HfPtCuIn [F-43m, no. 216], (110) face, d_slab = 6.8 Å by DFT-LDA (remark: doubtful) -> density of states within about 0.2 eV of the Fermi level 0.673 states/eV per atom
Fe5Al4Si [P4/mmm, no. 123], (110) face, d_slab = 4.0 Å by GGA-PBEsol (remark: doubtful) -> density of states within about 0.2 eV of the Fermi level 0.983 states/eV per atom
V8AlGe2 [C2/m, no. 12], (001) face, d_slab = 11.2 Å by GGA-PBEsol -> density of states within about 0.2 eV of the Fermi level 0.939 states/eV per atom, spin polarisation near the Fermi level -0.08 %, largest spin moment on one atom 1.401 μB
Hf3Co2Cu [P4/mmm, no. 123], (110) face, d_slab = 4.4 Å by HSE -> density of states within about 0.2 eV of the Fermi level 0.686 states/eV per atom